Simulation summary

When the initial uptake of PH3 with no inhibitor on bare Si0.5Ge0.5(100), with buckled dimers (p(2×2)) versus amorphous SiO2 with 4.1 OH per nm² (precursor pressure at the surface 10 Pa) is calculated with transition-state theory on optB88-vdW//r2SCAN+rVV10 (no better than guessing on published processes) (remark: r2SCAN+rVV10 missed its lab check on sticking probabilities; first steps on ideal surfaces, not a film's selectivity; one patch of a glass that a learned potential made; the limits are for a further step that takes 1 s or no time; the slab has a lower form; this approach missed its lab check on selectivity; uptake on bare SiGe may be too low), the lower bound of the base-10 logarithm of the relative uptake rate on bare SiGe versus SiO₂ at 400 °C is 11.5, the lower bound of the base-10 logarithm of the relative uptake rate on bare SiGe versus SiO₂ at 500 °C is 8.3, the lower bound of the base-10 logarithm of the relative uptake rate on bare SiGe versus SiO₂ at 600 °C is 5.9, the log10 relative uptake rate on bare SiGe vs. SiO₂ at 400 °C (upper limit) is 21.0, the log10 relative uptake rate on bare SiGe vs. SiO₂ at 500 °C (upper limit) is 18.6 and the log10 relative uptake rate on bare SiGe vs. SiO₂ at 600 °C (upper limit) is 16.7.